an O vacancy with added 2 Cl near the interface of amorphous SiO2 on amorphous InGaZnO4, 1.3 Å into the amorphous InGaZnO4 from interface 1 | DFT-HSE06 (remark: one site in one model; the glass itself may hold the carrier; includes a wider rearrangement of the stack; its depth differs with its charge; this method missed its lab check) | thermodynamic charge-state transition energy (+2/0) measured from the valence band top of amorphous InGaZnO₄: 1.68 eV